{"formula": "hexagonal molybdenum(IV) telluride", "case": "2D sheet, 1 layer", "xc": "DFT-LDA", "hole effective mass (harmonic mean over directions) [m0]": 0.657}
{"formula": "WMoTe4", "sg": "Cm", "xc": "PBE+D3(BJ)", "hole effective mass (harmonic mean over directions) [m0]": 1.436, "Voigt–Reuss–Hill shear modulus [GPa]": 36.08, "Young's modulus (Voigt–Reuss–Hill average) [GPa]": 86.50, "isotropic Poisson ratio (VRH)": 0.199}